Simulation summary

With r2SCAN+rVV10, we obtain for the germanium–silicon anti-site defect pair in GeSiS₃ (P2₁/c) (charge: 0) a formation energy of a close antisite pair of 1.58 eV. Calculations on the manganese–rhodium anti-site defect pair in MnRhP (P6̄2m) (charge: 0) with r2SCAN yield a formation energy of a close antisite pair of 0.65 eV. Calculations on the lanthanum–silicon anti-site defect pair in La₄Si₇ (C2/m) (charge: 0) with r2SCAN (remark: ends as another defect, in which an exchanged atom lies far from the site that it was given) yield a formation energy of a close antisite pair of 4.58 eV. Calculations on Sc and Si on each other's sites in Sc2SiS (Cmcm) (charge: 0) with r2SCAN yield a formation energy of a close antisite pair of 5.16 eV. Calculations on Nb and Pd on each other's sites in NbPdSi (Pnma) (charge: 0) with r2SCAN yield a formation energy of a close antisite pair of 1.33 eV. Calculations on Hg and Sn on each other's sites in YbHgSn (P63mc) (charge: 0) with r2SCAN yield a formation energy of a close antisite pair of 0.56 eV. With r2SCAN, we obtain for the aluminum–yttrium anti-site defect pair in YAl₇N₈ (Cm) (charge: 0) a formation energy of a close antisite pair of -1.86 eV. With r2SCAN, we obtain for the aluminum–silicon anti-site defect pair in LaAlSi₂ (P3̄m1) (charge: 0) a formation energy of a close antisite pair of 1.08 eV. With r2SCAN, we obtain for the aluminum–boron anti-site defect pair in LaRu₂Al₂B (P4/mmm) (charge: 0) a formation energy of a close antisite pair of 2.66 eV. With r2SCAN+U, we obtain for Nb and V on each other's sites in NbV3O8 (Cm) (charge: 0) a formation energy of a close antisite pair of -0.54 eV. With r2SCAN+rVV10, we obtain for the cesium–indium anti-site defect pair in Cs₃In₂Cl₉ (R3̄c) (charge: 0) (remark: ends as another defect, in which an exchanged atom lies far from the site that it was given) a formation energy of a close antisite pair of 2.52 eV. Calculations on the aluminum–silicon anti-site defect pair in Al₂SiO₅ (Pnnm) (charge: 0) with r2SCAN yield a formation energy of a close antisite pair of 1.09 eV. Calculations on the hafnium–niobium anti-site defect pair in HfNbO₄ (P2₁/c) (charge: 0) with r2SCAN yield a formation energy of a close antisite pair of -0.59 eV. Calculations on Gd and Nb on each other's sites in Gd3NbO7 (Cmcm) (charge: 0) with r2SCAN yield a formation energy of a close antisite pair of 1.34 eV. With r2SCAN, we obtain for Nb and Ta on each other's sites in TaNb2O6 (P42/mnm) (charge: 0) a formation energy of a close antisite pair of -0.28 eV. With r2SCAN, we obtain for the indium–niobium anti-site defect pair in double perovskite barium indium niobate (charge: 0) a formation energy of a close antisite pair of 0.95 eV. Calculations on the lanthanum–titanium anti-site defect pair in La₃TiSb₅ (P6₃/mcm) (charge: 0) with r2SCAN+rVV10 yield a formation energy of a close antisite pair of 3.37 eV. With r2SCAN, we obtain for the nickel–scandium anti-site defect pair in Sc₃Ni₂₀B₆ (Fm3̄m) (charge: 0) a formation energy of a close antisite pair of 1.70 eV. With r2SCAN, we obtain for the aluminum–boron anti-site defect pair in aluminium diboride (P6/mmm) (charge: 0) (remark: ends as another defect, in which an exchanged atom lies far from the site that it was given) a formation energy of a close antisite pair of 6.06 eV. With r2SCAN, we obtain for the gallium–rhodium anti-site defect pair in RhGa₃ (P4₂/mnm) (charge: 0) a formation energy of a close antisite pair of 0.97 eV. With r2SCAN, we obtain for the carbon–nitrogen anti-site defect pair in zinc carbodiimide (I4̄2d) (charge: 0) a formation energy of a close antisite pair of 2.44 eV. With r2SCAN+U, we obtain for the cobalt–manganese anti-site defect pair in double perovskite Y₂CoMnO₆ (charge: 0) a formation energy of a close antisite pair of 1.16 eV. With r2SCAN, we obtain for the scandium–tantalum anti-site defect pair in wolframite-type scandium orthotantalate (charge: 0) a formation energy of a close antisite pair of 0.96 eV. With r2SCAN, we obtain for Ga and Y on each other's sites in hexagonal YGaO3 (P63cm) (charge: 0) a formation energy of a close antisite pair of 1.63 eV. With r2SCAN, we obtain for Al and Mg on each other's sites in MgAl2Si2 (P-3m1) (charge: 0) a formation energy of a close antisite pair of 1.14 eV. Calculations on the indium–yttrium anti-site defect pair in Y₄In₂O (P2₁/m) (charge: 0) with r2SCAN (remark: ends as another defect, in which an exchanged atom lies far from the site that it was given) yield a formation energy of a close antisite pair of 2.88 eV. With r2SCAN, we obtain for the copper–lanthanum anti-site defect pair in La₄CuO₇ (C2/m) (charge: 0) (remark: ends as another defect, in which an exchanged atom lies far from the site that it was given) a formation energy of a close antisite pair of 1.66 eV. With r2SCAN, we obtain for the copper–magnesium anti-site defect pair in CuMg₂WO₆ (P2₁/c) (charge: 0) a formation energy of a close antisite pair of 0.32 eV. Calculations on the silver–titanium anti-site defect pair in Ti₂Ag (I4/mmm) (charge: 0) with r2SCAN yield a formation energy of a close antisite pair of 1.36 eV. Calculations on Co and W on each other's sites in WCoP (Pnma) (charge: 0) with r2SCAN yield a formation energy of a close antisite pair of 1.79 eV. With r2SCAN+rVV10, we obtain for the oxygen–selenium anti-site defect pair in alpha-Bi₂O₂(SeO₃) (charge: 0) (remark: ends as another defect, in which an exchanged atom lies far from the site that it was given) a formation energy of a close antisite pair of 6.04 eV. With r2SCAN, we obtain for Sn and Sr on each other's sites in Sr9Sn3O2 (P-3m1) (charge: 0) a formation energy of a close antisite pair of 4.12 eV.